First-principles data

When a surface O atom (bonded to H and Si, and to Hf of the adsorbate; level with the adsorbate-free surface's top heavy atom) beside the adsorbed product of the step O-Hf(NEt2)3* + H2S → O-Hf(NEt2)2(SH)* + HNEt2 (earlier: Hf(NEt2)4 binds at O-H and loses NEt2 as HNEt2) on α-cristobalite SiO2(101) surface with 4.9 single silanol groups per nm² (coverage 0.61 per nm²) is calculated with r2SCAN ΔSCF on r2SCAN+rVV10 geometries (remark: its lab check passed, but had no case like this; the product may have lower forms), the O 1s binding energy (referenced to the vacuum level of the adsorbate-free surface, calibrated to one measured line) is 538.86 eV, the O 1s chemical shift referenced to the substrate's own O 1s line is 0.88 eV, the initial-state contribution to the substrate-referenced oxygen 1s binding-energy shift is 0.87 eV and the ΔBE_final(O 1s) vs. substrate peak is 0.01 eV. We ran r2SCAN ΔSCF on r2SCAN+rVV10 geometries on a surface O atom (bonded to 3 La, and to Al of the adsorbate; 0.8 Å below the adsorbate-free surface's top heavy atom) beside the adsorbed product of the step O-AlMe2* + H2O → O-AlMe(OH)* + CH4 (earlier: AlMe3 monomer binds at O-H and loses Me as CH4) on hexagonal La2O3(0001) hydroxylated to 10.0 OH groups/nm² (coverage 0.83 per nm²) (remark: its lab check passed, but had no case like this; one of several forms of this termination; the surface is metastable, as it has a lower form; the product may have lower forms; a little less sure, as it converged slowly) and found that its O 1s binding energy (referenced to the vacuum level of the adsorbate-free surface, calibrated to one measured line) is 532.87 eV. When a surface O atom (bonded to 2 H and Hf; donating an H bond to Cl, donating an H bond to O; 0.3 Å below the adsorbate-free surface's top heavy atom) beside reacted Si2Cl6 (split into Cl4Si2 (on O) and 2 × Cl (on Hf)) on hydroxylated (-111) facet of m-HfO2 bearing 2.3 terminal and 2.3 bridging OH groups plus 2.3 adsorbed H2O per nm² (coverage 0.76 per nm²) is calculated with HSE06 ΔSCF on r2SCAN+rVV10 geometries (remark: its lab check passed, but had no case like this; other products may be lower), the O 1s binding energy (referenced to the vacuum level of the adsorbate-free surface, calibrated to one measured line) is 538.63 eV and the O 1s chemical shift referenced to the substrate's own O 1s line is 3.91 eV. We ran r2SCAN ΔSCF on r2SCAN+rVV10 geometries on an O atom (bonded to H and C; accepting an H bond from O, donating an H bond to O) of intact adsorbed acetic acid on hydroxylated α-Al2O3(0001), with 5.1 terminal OH and 5.1 bridging OH per nm² (coverage 0.73 per nm²) (remark: a bond of the surface opens) and found that its O 1s binding energy (referenced to the vacuum level of the adsorbate-free surface, calibrated to one measured line) is 539.99 eV, its O 1s chemical shift referenced to the substrate's own O 1s line is 3.47 eV, its initial-state contribution to the substrate-referenced oxygen 1s binding-energy shift is 2.82 eV and its ΔBE_final(O 1s) vs. substrate peak is 0.65 eV. We ran r2SCAN ΔSCF on r2SCAN+rVV10 geometries on a surface O atom (bonded to H and Zn, and to Al of the adsorbate; 0.7 Å above the adsorbate-free surface's top heavy atom) beside reacted AlMe3 (split into C2H6Al (on O) and CH3 (on Zn)) on hydroxylated wurtzite ZnO(0001), with 5.6 bridging OH per nm² (coverage 0.92 per nm²) (remark: its lab check passed, but had no case like this; the slab has an unscreened polarization field; the slab's own field lowers the top's lines by roughly 0.2 eV against the substrate's; other products may be lower) and found that its O 1s binding energy (referenced to the vacuum level of the adsorbate-free surface, calibrated to one measured line) is 535.24 eV, its O 1s chemical shift referenced to the substrate's own O 1s line is 1.96 eV and its initial-state contribution to the substrate-referenced oxygen 1s binding-energy shift is 0.42 eV. We ran HSE06 ΔSCF on r2SCAN+rVV10 geometries on a surface O atom (bonded to 2 Zr, and to Al of the adsorbate; 0.2 Å below the adsorbate-free surface's top heavy atom) beside the adsorbed product of the step O-H* + AlCl3 → O-AlCl2* + HCl on hydroxylated m-ZrO2(001) slab with 7.5 bridge-bonded OH per nm² of surface (coverage 0.93 per nm²) (remark: its lab check passed, but had no case like this; the product may have lower forms) and found that its O 1s binding energy (referenced to the vacuum level of the adsorbate-free surface, calibrated to one measured line) is 535.55 eV and its O 1s chemical shift referenced to the substrate's own O 1s line is 0.50 eV.